[r2SCAN+rVV10] bilayer of WSiGeN4 (N-Ge-N-W-N-Si-N from the bottom) on WSiGeN4 (N-Si-N-W-N-Ge-N from the bottom) with its upper layer shifted 1/6 of the cell's long diagonal from AbBcBbA AbBcBbA stacking, sites lettered from the bottom, anions in capitals, AbBcBbA BcCaCcB is at 1/3 (remark: not checked against measurements): total energy relative to AbBcBbA BcCaCcB stacking = 45.15 meV per unit cell, interlayer spacing d (between the facing atomic planes) = 3.129 Å, potential step (top vacuum minus bottom vacuum) = 18.1 mV
[HSE06-D3(BJ) on r2SCAN+rVV10 geometries] a bilayer of MoSiGeN4 (N-Ge-N-Mo-N-Si-N from the bottom) on WSi2N4 midway between AbBcBbA BcCaCcB and AbBcBbA CaAbAaC stacking, sites lettered from the bottom, anions in capitals, strained to a common lattice (remark: not checked against measurements; sensitive to the layer spacing, which this method didn't relax): total energy relative to AbBcBbA BcCaCcB stacking = 22.67 meV per unit cell